Task: estimate the r2SCAN+rVV10 result for Bi2Ge2Sr5 (Cmce).
Answer: nearest neighbours (Ge–Ge) 2.47 Å and nearest neighbours (Sr–Bi) 3.34 Å

Q: What does DFT (r2SCAN) give for P6Pd6Sr5 (Pmma)?
A: The nearest neighbours (P–P) is 2.25 Å, the nearest neighbours (Pd–P) is 2.38 Å, the nearest neighbours (Sr–Pd) is 3.17 Å and the nearest neighbours (Sr–P) is 3.21 Å.

Q: What does DFT (r2SCAN) give for Al3Ni12Ti (P4/mmm)?
A: The nearest neighbours (Ni–Al) is 2.48 Å, the nearest neighbours (Ni–Ni) is 2.49 Å and the nearest neighbours (Ti–Ni) is 2.51 Å.

Q: What does DFT (r2SCAN) give for AlHf2Mn2 (P4/mbm)?
A: The nearest neighbours (Mn–Mn) is 2.55 Å, the nearest neighbours (Hf–Mn) is 2.68 Å and the nearest neighbours (Mn–Al) is 2.71 Å.

Q: What does DFT (r2SCAN) give for GeIr4La2Sb3 (P-4m2)?
A: The nearest neighbours (Ir–Ge) is 2.56 Å, the nearest neighbours (Ir–Sb) is 2.56 Å and the nearest neighbours (La–Ge) is 3.39 Å.

Q: What does r2SCAN+U give for sodium titanium pyrophosphate (P21/c)?
A: The nearest neighbours (P–O) is 1.50 Å, the nearest neighbours (Ti–O) is 1.93 Å and the nearest neighbours (Na–O) is 2.41 Å.

Q: What does DFT (r2SCAN) give for In2Nb (P4/mmm)?
A: The nearest neighbours (In–In) is 2.85 Å and the nearest neighbours (Nb–Nb) is 3.00 Å.

Q: What does DFT (r2SCAN) give for Ca2InO6V (P21/c)?
A: The nearest neighbours (V–O) is 1.88 Å, the nearest neighbours (In–O) is 2.14 Å and the nearest neighbours (Ca–O) is 2.32 Å.

Q: What does DFT (r2SCAN) give for Ga4Pd3RhSr2 (P-4m2)?
A: The nearest neighbours (Pd–Ga) is 2.51 Å, the nearest neighbours (Rh–Ga) is 2.51 Å and the nearest neighbours (Sr–Pd) is 3.32 Å.

Task: estimate the DFT (r2SCAN) result for Ca4IrMg (C2/c).
Answer: nearest neighbours (Ca–Ir) 2.87 Å and nearest neighbours (Ca–Mg) 3.41 Å

Q: What does DFT (r2SCAN) give for Ag3Ga2Sr2 (Cmcm)?
A: The nearest neighbours (Ga–Ga) is 2.70 Å, the nearest neighbours (Ag–Ga) is 2.71 Å and the nearest neighbours (Sr–Ag) is 3.26 Å.

Task: estimate the r2SCAN+rVV10 result for Cr4Te8V (P-3m1).
Answer: nearest neighbours (Cr–Te) 2.71 Å and nearest neighbours (V–Te) 2.76 Å